Calculated properties

Ca2Zn4S5Se (P3m1) was studied in LDA, where its electron band mass equals 0.17 m_0. Mo$_5$TaV$_2$ (#139) was studied in HSE06, where its N(E) within ~0.2 eV of E$_F$ equals 0.459 states/eV per atom, its isotropic shear modulus μ (Hill approximation) equals 91.77 GPa, its Hill Young's modulus E$_H$ equals 246.3 GPa, its elastic tensor component C$_{11}$ equals 376.4 GPa, its elastic tensor component C$_{12}$ equals 242.2 GPa and its elastic tensor component C$_{13}$ equals 157.5 GPa. As$_3$Ba$_8$Sb (#38) was studied in SevenNet-l3i5 (machine-learned potential), where its atomic volume equals 40.7 Å3/atom. Within GGA-PBEsol, PdPtTi$_2$ (#65) is found to have a bulk elastic modulus of 199 GPa. Within AM05+SOC, BaPtZnAl2 (I4mm) is found to have a N(E) within ~0.2 eV of E$_F$ of 0.663 states/eV per atom. Within HSE06, GaIn$_5$P$_4$Sb$_2$ (#21) is found to have an atomic volume of 27.5 Å3/atom. Within PBEsol+U, MgBeZn2Se4 (P3m1) is found to have an atomic volume of 21.7 Å3/atom. Within PET-OMat-S (machine-learned potential), BaBr$_4$I$_4$Sr$_3$ (#6) is found to have a heat of formation of -2.08 eV per atom. Within rVV10, Ge$_3$S$_4$Se$_2$ (#12) is found to have a heat of formation of -0.21 eV per atom. Within GGA-PBEsol, cristobalite-type BAsO4 (I-4) (+2.4% biaxial strain in the (110) plane, other dimensions held) is found to have a strain energy of 4.793 meV atom⁻¹ and a mean biaxial stress (tension positive) of 3.169 GPa. Within LDA, RbZnBi (P-6m2) is found to have a heat of formation of -0.28 eV per atom. Within HSE06, As$_2$In$_2$KORb (#8) is found to have a maximum zone-centre vibrational frequency of the computational cell of 590.7 1/cm and an E$_{mix}$ (ref. Rb$_2$In$_2$As$_2$O and K$_2$In$_2$As$_2$O, both C2/m) of 1.401 meV atom⁻¹.